Q: What does r²SCAN give for monoclinic Ag3 Ba1 Mg9 (space group C2/m)?
A: The 5d-projected local density of states at the Fermi level per eV per barium atom is 1.65 and the 4d-projected local density of states at the Fermi level per eV per silver atom is 0.035.

Task: estimate the r2SCAN+rVV10 result for monoclinic C$_7$H$_5$FN$_2$S (space group P2$_1$/c).
Answer: electric field gradient V$_{zz}$ at S 17.7 ×10²¹ V/m², electric field gradient asymmetry η at the sulfur nucleus 0.98, modulus of the sulfur nuclear quadrupole coupling e²Qq/h 29.7 MHz, highest S NQR frequency 17.1 MHz, electric field gradient V$_{zz}$ at F 27.6 ×10²¹ V/m² and electric field gradient asymmetry η at the fluorine nucleus 0.15

Q: What does r²SCAN give for monoclinic As2 Ni3 Se2 (space group C2/m)?
A: The interband contribution to ε$_2$ at 3 eV is 13 and the interband contribution to ε$_2$ at 5 eV is 5.9.

Task: estimate the r²SCAN result for ZrTiPd (space group Amm2).
Answer: magnetization 0.055 T and spin polarization at the Fermi level -2 %

Q: What does r²SCAN give for pyrochlore In$_2$Ir$_2$O$_7$?
A: The average net Bader charge per In atom is 1.94 e, the average net Bader charge per Ir atom is 1.85 e and the average net Bader charge per O atom is -1.08 e.

Task: estimate the r²SCAN result for Pd7Cu4Au (space group P-3m1).
Answer: interband contribution to ε$_2$ at 0.5 eV 90, interband contribution to ε$_2$ at 0.75 eV 60, interband contribution to ε$_2$ at 1 eV 42, interband contribution to ε$_2$ at 1.25 eV 33, interband contribution to ε$_2$ at 1.5 eV 26 and interband contribution to ε$_2$ at 2 eV 17

Q: What does r2SCAN+U give for hexagonal Ca1 Ni1 O3 (space group P6$_3$/mmc)?
A: The first-order pressure coefficient of the electronic gap is -2.0 meV/GPa, the calculated derivative of the band gap with respect to ln V is 0.23 eV, the calculated direct-gap volume deformation potential a$_V$ is 0.34 eV and the inverse volume compressibility is 115 GPa.

Q: What does r2SCAN+rVV10 give for Hg3CdCl8 (space group R-3m)?
A: The atomic volume is 25.2 Å^3/atom.

Task: estimate the r²SCAN result for monoclinic Fe2 Pt2 Rh1 (space group C2/m).
Answer: elastic tensor component C$_{11}$ 312 GPa, elastic tensor component C$_{12}$ 212 GPa, elastic tensor component C$_{13}$ 141 GPa, elastic tensor component C$_{22}$ 292 GPa, elastic tensor component C$_{23}$ 172 GPa and elastic tensor component C$_{33}$ 349 GPa

Q: What does r2SCAN+rVV10 give for BiAs3S6 (space group P21/m)?
A: The energy separation between the two highest valence bands is 0.14 eV.

Task: estimate the r²SCAN result for tetragonal Lu1 Sn2 Zn1 (space group P4/nmm).
Answer: R(450 nm) 61 %, R(550 nm) 58 %, R(633 nm) 55 % and R(650 nm) 55 %

Q: What does HSE give for trigonal Cd5 H2 O6 (space group P-3m1)?
A: The calculated band gap is 1.38 eV.

Task: estimate the r2SCAN+rVV10 result for monoclinic Au1 Eu1 Gd1 Te3 (space group P2$_1$/m).
Answer: magnetic moment per atom 2.33 μB/atom

Q: What does r²SCAN give for U2Np3ScP6 (space group C2/m)?
A: The enthalpy of formation is -1.49 eV atom⁻¹.

Task: estimate the r²SCAN result for rhombohedral Ba4 O6 Pt1 (space group R-3c).
Answer: K/G 2.20, v$_l$ 4.37 km s⁻¹, shear-wave speed c$_s$ 2.32 km s⁻¹, average sound velocity 2.59 km s⁻¹, Debye temperature (Θ$_D$) 298 K and minimum phonon thermal conductivity 0.74 W/(m·K)

Q: What does r²SCAN give for orthorhombic Ca3 Cr1 N4 (space group Pmn2$_1$) (remark: elastically unstable)?
A: The elastic tensor component C$_{44}$ is 54.2 GPa, the elastic tensor component C$_{55}$ is 56.5 GPa and the elastic tensor component C$_{66}$ is -8.9 GPa.

Task: estimate the r²SCAN result for rhombohedral C1 Hf1 N1 Zr1 (space group R3m).
Answer: interband contribution to ε$_2$ at 3 eV 4.8 and interband contribution to ε$_2$ at 5 eV 7.7

Q: What does r²SCAN give for orthorhombic Ni1 V1 Zr1 (space group Imma)?
A: The electron occupation of the 4d subshell per zirconium atom is 3.2, the normalized first moment of the occupied Zr 4d projected density of states about E$_F$ is -1.95 eV, the electron occupation of the 3d subshell per vanadium atom is 4.0, the normalized first moment of the occupied V 3d projected density of states about E$_F$ is -1.54 eV, the electron occupation of the 3d subshell per nickel atom is 8.7 and the normalized first moment of the occupied Ni 3d projected density of states about E$_F$ is -2.47 eV.

Q: What does r²SCAN give for tetragonal Sc5 Si3 (space group I4/mcm)?
A: The plasma frequency is 2.03 eV, the v$_F$,rms is 1.87 ×10⁵ m/s, the ρ$_{0λ}$ product is 25.2 ×10⁻¹⁶ Ω m², the lowest free-carrier plasma energy is 1.75 eV, the highest plasma frequency ω$_p$ in any direction is 2.15 eV and the resistivity × MFP along the best axis is 22.6 ×10⁻¹⁶ Ω m².

Q: What does r²SCAN give for Sc5NiGa4 (space group P4/mmm)?
A: The resistivity–mean free path product along the worst axis is 26.1 ×10⁻¹⁶ Ω m².

Task: estimate the r²SCAN result for tetragonal Al4 Au3 Ca2 Cu1 (space group P-4m2).
Answer: N(E$_F$) with SOC 0.41 per eV per atom

Q: What does r²SCAN give for orthorhombic Ag1 Au14 Cu1 (space group Amm2)?
A: The 3d-projected local density of states at the Fermi level per eV per copper atom is 0.080, the 4d-projected local density of states at the Fermi level per eV per silver atom is 0.035 and the 5d-projected local density of states at the Fermi level per eV per gold atom is 0.067.

Q: What does r2SCAN+U+rVV10 give for α-vanadium(IV) oxide sulfate (space group P4/n)?
A: The effective density of states in the valence band at 300 K is 3.2e+20 per cm³, the separation of the two highest valence bands in the VBM spin channel is 0.00 eV and the ΔE to VB top of opposite spin is 1.34 eV.

Q: What does r²SCAN give for hexagonal Ir1 Pt1 Si2 Zn4 (space group P-6m2)?
A: The average net Bader charge per Ir atom is -2.09 e, the average net Bader charge per Pt atom is -1.97 e, the average net Bader charge per Zn atom is 0.50 e and the average net Bader charge per Si atom is 1.04 e.